formula; symmetry; system; method; remark; electron affinity χ [eV]; measured
BeH2(1 1 0) slab; I-42d; 5.6 Å thick; PBEsol; -; 3.7; -
BaBi2O6(10-11) slab; P-31m; 11.1 Å thick; r2SCAN; -; 5.5; -
Sc2BiSbTe6; Pm; 2D sheet, 1L; r2SCAN+D3(BJ); doubtful; 3.5; -
HfV2SnS8; Pm; 2D sheet, 1L; HISS; doubtful; 6.3; -
MgSnO3(11-20) slab; R3c; 5.3 Å thick; TASK; -; 3.6; -
Na2LiRhH6(1 1 0) slab; Fm-3m; 5.1 Å thick; WC; -; 2.0; -
TlZnCl3(0 0 1) slab; C2/m; 14.6 Å thick; HSE12; doubtful: the cell may not be fully relaxed; 2.4; -
Pb3Sn2SeTe4(0 0 1) slab; I4/mmm; 15.8 Å thick; LDA; -; 4.1; -
Al2SbBi; I-42d; (110) surface, 8.8 Å film; vdW-DF2; -; 3.8; -
KNaZnSe2; -; (001)-oriented film, slab thickness of about 8 Å, indexed in the ordered cell, Se atoms nearest the surface replaced with S; r2SCAN; -; 2.2; -
Ca4PBr5(0 1 0) slab; C2/m; 6.2 Å thick; MGGAC; -; 2.5; -
BaYAgSe3(1 1 0) slab; Cmcm; 4.0 Å thick; PBEsol; -; 3.6; -
La2AsSb; P63/mmc; (11-20) surface, 8.8 Å film; r2SCAN; -; 3.1; -
GaSF; Pnnm; 2D sheet, 3 layers thick; PBEsol+D3; -; 5.1; -
MgBeSn2As4(1 0 0) slab; I-4; 11.6 Å thick; HISS; -; 3.7; -
GeTe2(1 1 0) slab; I-42d; 20.5 Å thick; LDA; -; 4.9; -
Rb2CaCl2I2(1 0 0) slab; I4/mmm; 8.0 Å thick; PBEsol; -; 1.7; -
Sr3Cr2O8(1 0 0) slab; C2; 4.3 Å thick; r2SCAN; -; 2.6; -
BeP2(0 0 1) slab; P41212; 4.2 Å thick; HSE06; -; 3.8; -
In2AlBSb4(0 1 0) slab; Cm; 8.6 Å thick; r2SCAN; -; 4.1; -
beta-NaGaO2(0 1 0) slab; -; 10.8 Å thick; r2SCAN; -; 3.0; -
tetragonal BiOBr; -; 2D sheet, 2 layers thick; HSE06+D3; -; 4.6; -
ZnMoO4; P2/c; (001) surface, 9.7 Å film; r2SCAN; -; 4.9; -
AuSnInSe3(0 1 0) slab; Cmcm; 13.9 Å thick; PBEsol; -; 4.2; -
K2MnGeF6(10-10) slab; R-3; 7.0 Å thick; HSE06; -; 1.1; -
MgPb2Se3; P-3m1; (10-10) surface, 7.2 Å film; r2SCAN; -; 3.6; -
AgCuAl2Se4; I-42m; (100) surface, 5.6 Å film; r2SCAN; -; 4.7; -
W2MoS4Te2; -; neutral Mo-on-Te antisite (next to 1 Mo and 2 W) in a sheet, 27-atom cell; SCAN; doubtful; 3.5; -
alpha-V2O5(1 0 0) slab; -; 5.3 Å thick; HISS; -; 5.4; V2O5 (Pmmn): electron affinity = 6.46 eV
IrAsTe(0 0 1) slab; P213; 12.3 Å thick; mBEEF; -; 4.8; -
BeHgZnS3(1 0 0) slab; Imm2; 7.4 Å thick; PBEsol; -; 4.1; -
LiBaInCl6(11-20) slab; P312; 9.9 Å thick; HISS; -; 3.5; -